First-principles data

| Formula | Space group | Case | Method | Remark | Result |
|---|---|---|---|---|---|
| CCl3F3Ge | C2/m | +3% axial strain along [100] at fixed cross-section | G0W0+BSE | doubtful: the step to a band edge, which was taken from another method's bands, may not hold here | energy of the first bright exciton 6.243 eV |
| H2ILi | P2_1/m | - | HSE06+BSE | - | energy of the first bright exciton 4.649 eV; 589 nm refractive index with excitonic contributions included 2.005 |
| AlO3Si | P-31m | uniaxially strained by +1% along [1-100] | HSE06+BSE | - | energy of the first bright exciton 5.740 eV; 589 nm refractive index with excitonic contributions included 1.850 |
| CF2OS | P2_1/c | (010) biaxial strain, ε = -2.25% | HSE06+BSE | doubtful: the result may have an error that comes from the set-up or the analysis | energy of the first bright exciton 2.946 eV |